First-principles data

1. conversion of gaseous TiF$_{4}$ + Si$_{2}$Cl$_{6}$ + 5 H$_{2}$ into solid TiSi$_{2}$ and gaseous 6 HCl + 4 HF: optB88-vdW//rev-vdW-DF2 (remark: this method missed its lab check, putting depositions too far uphill) ΔE$_{rxn}$ (electronic) 9.20 eV, reaction free energy at 200 °C with each gas at 1 bar 7.30 eV, reaction free energy at 300 °C with each gas at 1 bar 6.85 eV, reaction free energy at 400 °C with each gas at 1 bar 6.41 eV
2. gaseous TaCl4(OPh), name: tetrachloro(phenoxo)tantalum: G0W0@ωB97X-D3(BJ)//ωB97X-D3(BJ) (remark: not checked against measurements) binding energy of occupied level 25 counted down from the HOMO, degenerate levels counted once 24.8 eV, binding energy of occupied level 26 counted down from the HOMO, degenerate levels counted once 25.3 eV, binding energy of occupied level 27 counted down from the HOMO, degenerate levels counted once 26.7 eV, binding energy of occupied level 28 counted down from the HOMO, degenerate levels counted once 31.9 eV
3. adsorbate-free GaN(10$\bar{1}$0), reaction AsH3(g) → AsH2* + H* (dissociative adsorption; AsH2 goes to the Ga atom and H to the N atom) at two top atoms that face each other across a trough (bare Ga and bare N), 1.32 nm² simulation cell: RPBE//r²SCAN+rVV10 (remark: not checked against measurements) E$_{ads}$ before reaction (negative = bound) -0.25 eV, overall reaction energy, from the separated reactants to the product -1.40 eV
4. clausthalite (PbSe), point defect Ag$_{\mathrm{Pb}}$, chemical potentials referenced to the elemental phases: rev-vdW-DF2 with HSE06 band edges (remark: not checked against measurements) E$_{form}$ (E$_{F}$ at midgap) 1.08 eV, q minimizing the formation energy E$_{f}$(q) at E$_{F}$ = E$_{g}$/2 above the VBM -1 e
5. reaction Co(CO)$_{3}$(NO)* → Co(CO)$_{3}$* + NO* on Co/Si-terminated CoSi(100) precovered with 3.4 CO per nm², periodic surface cell of 1.17 square nanometres: harmonic transition-state theory on optB88-vdW//rev-vdW-DF2 (remark: the same calculation in rev-vdW-DF2 missed its lab check on clean surfaces' barriers; an adsorbed state may be short-lived; it may split as it lands; the barrier may be too high, as the path starts above the reactants' lowest state; may be too fast, as any rise to the separated fragments isn't counted) decadic logarithm of the forward rate coefficient in s⁻¹ at 200 °C 7.6, decadic logarithm of the forward rate coefficient in s⁻¹ at 300 °C 8.5, decadic logarithm of the forward rate coefficient in s⁻¹ at 400 °C 9.1
6. reaction Rh(hfac)(CO)2(g) + 10/3 O3(g) + 5/2 H2(g) → Rh(s) + 7 CO2(g) + 6 HF(g), hfac: hexafluoroacetylacetonate: ωB97M(2) with measured sublimation enthalpies (remark: the same calculation in ωB97M-V missed its lab check) ΔH$_{rxn}$(298 K) -31.68 eV
7. 4H-SiC (P63mc), interstitial C next to interstitial C, 4H polytype, charge +1, Cs symmetry, local vibrational mode: the 4th highest of 4, mostly of atoms other than the defect's C and C, in a phonon gap: r2SCAN meta-GGA fraction of the mode's kinetic energy on one C atom 1.43 Å from the defect C atom 0.40, squared amplitude of the normalized mass-weighted eigenvector on a Si atom 1.80 Å from the defect C 0.09, fraction of the mode's kinetic energy on one C atom 1.39 Å from the defect C atom 0.09, squared amplitude of the normalized mass-weighted eigenvector on a Si atom 1.76 Å from the defect C 0.07, fractional contribution of one of the defect's two carbon atoms to the kinetic energy of the mode 0.05, mode kinetic energy fraction on the second of the defect's two C atoms 0.04
8. O adsorbed at 12.5 per nm² on Ge(100)-(2×1) with one Cl terminating each dimer atom, reaction O(g) → O(surface), in-plane supercell area: 1.28 nm2: RPBE//r²SCAN+rVV10 (remark: r2SCAN+rVV10 missed its lab check on metals; a rebuilt layer, which a real surface needn't reach) mean energy change of the reaction on going from zero to this coverage -4.95 eV
9. amorphous In-Ga-Zn oxide (In:Ga:Zn = 4:1:1), In atom (bonded to 5 O; 2.60 Å from the defect) at interstitial H (charge +1; as a hydroxyl; nearest metals Zn at 2.5 Å, In at 2.6 Å, In at 2.6 Å, In at 3.3 Å and Zn at 3.4 Å): r2SCAN meta-GGA (remark: such values missed their lab check, which had only other elements; a learned potential made the glass) ¹¹⁵In NMR quadrupolar coupling parameter C_Q 187 MHz, η$_{Q}$ 0.71
10. reaction MoCp2Cl2* + Al* → MoCp2Cl* + AlCl* on Mo(110): harmonic transition-state theory on rev-vdW-DF2 (remark: this method missed its lab check on barriers; an adsorbate's ring lies on the surface, and has nearly left its metal; further bonds break past the saddle) log10 of the reverse rate constant in s⁻¹ at 300 °C, per site at unit coverages -13.7
11. CHF$_{3}$ on bare h-La$_{2}$O$_{3}$(0001), adsorbed as the whole molecule, 0.83 per square nanometre: r²SCAN+rVV10 net Bader charge of the adsorbate -0.03 e, adsorption-induced vacuum level shift 0.04 eV
12. homogeneous gas-phase protolytic reaction between MoO$_{2}$(OH)Cl and H$_{2}$O producing MoO$_{2}$(OH)$_{2}$ and HCl: ωB97M-V//ωB97X-D3(BJ) (remark: this method missed its lab check on activation energies) activation enthalpy at 298 K relative to the separated reactants on the singlet surface 40.7 kJ/mol
13. amorphous InGaZnO4 with 6.9 OH per nm², reaction O-H* + Sn(OMe)4 → O-Sn(OMe)3* + MeOH (first ligand exchange), 1.16 nm² cell: HSE06-D3(BJ)//r²SCAN+rVV10 (remark: not checked against measurements; one patch of a glass that a learned potential made) adsorption energy E$_{ads}$ of the reactant (negative = exothermic) -2.88 eV, ΔE from infinitely separated reactants to infinitely separated products -1.81 eV, final-state energy with the by-product desorbed, referenced to the isolated reactants (best site found) -2.06 eV, ΔE (separated reactants → adsorbed products, before desorption) -2.62 eV, E$_{des}$ of the gas-phase product 0.82 eV
14. Au(100) + 5.9 I/nm² (adsorbed on the bare surface), removal of one surface atom as AuI3(g), in-plane supercell area: 1.34 nm2: RPBE//r²SCAN+rVV10 (remark: not checked against measurements; an upper bound) lowest-energy removal cost among the sites examined, any ligands taken off the surface 1.08 eV
15. wurtzite GaN co-doped with Zn (16.7% of cation sites) and Hf (16.7% of cation sites), (0001) film with ε$_{xx}$ = ε$_{yy}$ = 0% in the film plane, one Ga$_{32}$Zn$_{8}$Hf$_{8}$N$_{48}$ SQS supercell, all dipoles reversed together via the layered hexagonal structure: r2SCAN meta-GGA (remark: not checked against measurements) energy barrier to polarisation reversal, ΔE$_{b}$ 371.6 meV per formula unit, energy difference between the reversed and initial states at fixed dopant positions -3.6 meV per formula unit, spontaneous polarization P$_{s}$ (half the switched charge along c) 122.9 μC/cm2
16. Y_Hf defect near the interface between amorphous HfO$_{2}$ and the amorphous InGaZn$_{4}$O$_{7}$ beneath it, d = 0.7 Å from interface 1 into a-HfO$_{2}$, local coordination 5 × O: HSE06 hybrid DFT (remark: one site in one model; a metastable level; this method missed its lab check; includes rebonding) unrelaxed trap level (-1 → 0, initial-state geometry) above the valence band top of amorphous InGaZn$_{4}$O$_{7}$ 0.31 eV, E$_{rel}$ (q: -1 → 0, after the vertical transition) 1.28 eV, offset ΔQ of the potential energy minima in the configuration coordinate diagram, 0/-1 5.7 amu^½ Å
17. aqueous conversion of [Ta(C6H10NO4)(OH)2(H2O)] (distorted pentagonal bipyramidal, singlet, ligand bound by 2 alcohol O, 1 amine N and 1 carboxyl O) to [Ta(C6H10NO4)(OH)2] (octahedral, singlet, ligand bound by 2 alcohol O, 1 amine N and 1 carboxyl O), balanced by liquid water; ligand, in any protonation state: bicinate: ωB97M-V/SMD//B3LYP-D4 with no outer waters (remark: not checked against measurements) change in standard Gibbs free energy at 25 °C -14.1 kJ/mol
18. monoclinic HfO$_{2}$, In$_{\mathrm{Hf}}$–Lu$_{\mathrm{Hf}}$ center, net spin moment: 1 μB for charge -1, 0 μB for charge -2, metastable defect configuration for charge -2: DD-r²SCAN (remark: one charge is never the lowest (negative U); the pair isn't bound at some charges) generalized coordinate change ΔQ, charge states -1/-2 3.41 amu^½ Å, maximum atomic displacement between charge states -1 and -2 0.18 Å
19. regular Si-O bond near the interface of Si$_{4}$O$_{5}$N$_{2}$ on Si(001), 1.3 Å into the Si from interface 2, total charge 0, reaction: Si-O + H2 → Si-H + H-O: r²SCAN + harmonic transition-state theory (remark: one path at one site in one model; only H's modes are counted; no tunnelling; not checked against measurements) k$_{H}$/k$_{D}$ for the forward reaction at 125 °C 2.3, k$_{H}$/k$_{D}$ for the forward reaction at 400 °C 2.1, k$_{r}$,H/k$_{r}$,D at 125 °C 4.1, k$_{r}$,H/k$_{r}$,D at 400 °C 2.5
20. monoclinic ZrO$_{2}$($\bar{1}$11) hydroxylated to 4.5 bridged OH groups/nm², F atom (bonded to C; one of 2 alike) of intact adsorbed CHF3, areal coverage of 0.75 per square nanometer: PBEsol ΔSCF on r²SCAN+rVV10 geometries (remark: not checked against measurements) E$_{B}$(F 1s) − E$_{B}$(F 1s, F bonded to C in CHF$_{3}$ gas) -0.94 eV
21. ordered Hf$_{0.5}$Zr$_{0.5}$O$_{2}$ (Pc, monoclinic), La$_{\mathrm{Zr}}$–v$_{\mathrm{O}}$ center, ordered alloy, lowest-energy configuration for each charge state: DD-r²SCAN (remark: the supercell may bias an open shell's anisotropy; not checked against measurements) lowest eigenvalue of the elastic dipole tensor in charge state 0 (positive for lattice expansion) 9.3 eV, median of the three elastic dipole tensor eigenvalues for the defect with charge 0 (positive when the crystal tends to expand) 12.1 eV, maximum eigenvalue of the elastic dipole tensor P$_{ij}$ for q = 0 (positive = expansive) 13.5 eV
22. pristine Al(111) surface, reaction SiH3(NiPr2) → SiH3* + NiPr2* (dissociative adsorption), 1.10 nm² simulation cell: RPBE//r²SCAN+rVV10 (remark: r2SCAN+rVV10 missed its lab check on barriers; a higher saddle may lie on the way; a lower path may exist) activation energy from the adsorbed state 1.31 eV, transition-state energy relative to the separated reactants 1.49 eV, E$_{a}$,rev 0.21 eV, ΔE‡_overall, largest rise from any state to a subsequent one 1.49 eV
23. aqueous scission of the gallium–oxygen bond in GaF$_{2}$(H$_{2}$O)-OGa(OH)$_{2}$(H$_{2}$O) (a molecular model for Ga$_{2}$O$_{3}$) by HF in the presence of H$_{3}$O⁺, explicit solvation by 3 extra waters, 1 molar etchant in preassociated form, bond from metal to entering group formed first: r²SCAN-D4/SMD//B3LYP-D4 (remark: this method missed its lab check; includes the metal's uptake of water; the metal may hold too few waters; forms with a further bridge, which can be much lower, were left out) complexation free energy at 25 °C (reactant complex minus separated reactants) -67.1 kJ/mol, first transition-state free energy with respect to infinitely separated reactants (gallium–fluorine bond formation and hydrogen transfer, 25 °C) -50.7 kJ/mol, G$_{rel}$ of the 1st intermediate (intact bond, new metal-bound group other than H2O, T = 25 °C, referenced to separated reactants) -82.1 kJ/mol, free energy of the hydrogen-transfer transition state TS2 with respect to the isolated reactants at 25 °C -45.0 kJ/mol, Gibbs energy of the 2nd intermediate with respect to the infinitely separated reactants at 25 °C (bond retained, new group other than water coordinated to the metal) -42.1 kJ/mol, relative Gibbs energy of TS3 (Ga-O scission and H transfer, 25 °C, separated reactants = 0) -36.2 kJ/mol
24. individual Ni atom on the (110) surface of Nb: r²SCAN+rVV10 (remark: this method missed its lab check on metal adatoms) adsorption energy relative to the free atom (negative = bound) -4.487 eV